Calculated properties

At the HSE06 on r²SCAN geometries level, a Zn atom (bonded to 5 O; 3.98 Å from the defect) at interstitial H (charge -1; as H on metal; nearest metals Zn at 1.7 Å, Ga at 1.7 Å, Zn at 2.9 Å, Zn at 3.0 Å and In at 3.3 Å) in a-In–Ga–Zn–O with cation ratio In:Ga:Zn = 1:1:2 (remark: such values missed their lab check; a learned potential made the glass; usually not the lowest form at this charge; includes a lasting rearrangement of the glass) shows a quadrupole coupling C_Q of ⁶⁷Zn of 17.4 MHz. According to r2SCAN, a Zn atom (bonded to 4 O at 1.89 to 2.04 Å) in InGaZnO4 in a low-density amorphous state at 4.75 g/cm³ (melt-quench model no. 5, without defects) (remark: such values missed their lab check; a learned potential made the glass) has a quadrupole coupling C_Q of ⁶⁷Zn of 20.7 MHz and a field-gradient asymmetry η of 0.78. According to HSE06 on r²SCAN geometries, a Zn atom (bonded to 4 O; to 5 O without the defect; 3.02 Å from the defect) at an O vacancy holding one H (charge +1; as H on metal; the missing O was bonded to 4 Zn; nearest metals Zn at 2.0 Å, Zn at 2.0 Å, Zn at 2.0 Å, Zn at 3.0 Å and Zn at 3.4 Å) in a-In–Ga–Zn–O with cation ratio In:Ga:Zn = 1:1:4 (remark: such values missed their lab check; a learned potential made the glass) has a quadrupole coupling C_Q of ⁶⁷Zn of -5.6 MHz. According to LAK on r²SCAN geometries, a Zn atom (bonded to 4 O; 3.78 Å from the defect) at interstitial H (charge -1; as H on metal; nearest metals Zn at 1.7 Å, Zn at 1.8 Å, In at 2.1 Å, Zn at 3.1 Å and Zn at 3.7 Å) in In-Zn-O in the amorphous phase (In:Zn at. ratio 1:2) (remark: such values missed their lab check; a learned potential made the glass; usually not the lowest form at this charge) has a quadrupole coupling C_Q of ⁶⁷Zn of -13.1 MHz. According to r2SCAN, a Zn atom (bonded to 4 O; 3.96 Å from the defect) at an O vacancy (charge +2; the missing O was bonded to 1 In, 2 Ga and 1 Zn; nearest metals Zn at 2.3 Å, In at 2.6 Å, Ga at 2.8 Å, Ga at 2.9 Å and Ga at 3.1 Å) in a-In–Ga–Zn–O with cation ratio In:Ga:Zn = 1:3:6 (remark: such values missed their lab check; a learned potential made the glass; the sign means little, as η is near 1) has a quadrupole coupling C_Q of ⁶⁷Zn of -20.0 MHz and a field-gradient asymmetry η of 0.94. At the r2SCAN level, a Zn atom (bonded to 4 O; 3.67 Å from the defect) at an O vacancy (charge +2; the missing O was bonded to 2 In and 2 Zn; nearest metals Zn at 1.9 Å, In at 2.2 Å, In at 2.3 Å, Zn at 2.5 Å and In at 3.6 Å) in a-In–Ga–Zn–O with cation ratio In:Ga:Zn = 3:1:2 (remark: such values missed their lab check; a learned potential made the glass) shows a quadrupole coupling C_Q of ⁶⁷Zn of -14.1 MHz and a field-gradient asymmetry η of 0.45. According to LAK on r²SCAN geometries, a Zn atom (bonded to 4 O at 1.95 to 2.12 Å) in a-In–Ga–Zn–O with cation ratio In:Ga:Zn = 2:1:2 (melt-quench model no. 4, without defects) (remark: such values missed their lab check; a learned potential made the glass) has a quadrupole coupling C_Q of ⁶⁷Zn of 21.6 MHz. At the LAK on r²SCAN geometries level, a Zn atom (bonded to 4 O at 1.92 to 2.23 Å) in In-Zn-O in the amorphous phase (In:Zn at. ratio 1:5) (melt-quench model no. 2, without defects) (remark: such values missed their lab check; a learned potential made the glass) shows a quadrupole coupling C_Q of ⁶⁷Zn of 23.0 MHz. At the LAK on r²SCAN geometries level, a Zn atom (bonded to 5 O; 3.95 Å from the defect) at an O vacancy holding one H (charge +1; as H on metal; the missing O was bonded to 2 In and 2 Zn; nearest metals Zn at 2.0 Å, In at 2.2 Å, Zn at 2.2 Å, In at 2.3 Å and Ga at 3.7 Å) in a-In–Ga–Zn–O with cation ratio In:Ga:Zn = 5:1:6 (remark: such values missed their lab check; a learned potential made the glass) shows a quadrupole coupling C_Q of ⁶⁷Zn of 22.6 MHz. At the r2SCAN level, a Zn atom (neighbours O at 1.92, 2.07, 2.10 and 2.22 Å; H at 1.76 Å; nearest metal In at 2.78 Å; 1.64 Å from the defect) at an O vacancy holding one H (charge -1; as H on metal; the missing O was bonded to 3 In and 1 Zn; nearest metals Zn at 1.6 Å, In at 2.1 Å, In at 2.2 Å, In at 3.6 Å and In at 3.7 Å) in a-In–Ga–Zn–O with cation ratio In:Ga:Zn = 4:1:1 (remark: such values missed their lab check; a learned potential made the glass; it may ionize in a larger cell; metals trap two of the electrons, and in HSE06 such forms are almost never as stable as charge +1; includes a lasting rearrangement of the glass) shows a quadrupole coupling C_Q of ⁶⁷Zn of 32.3 MHz and a field-gradient asymmetry η of 0.31.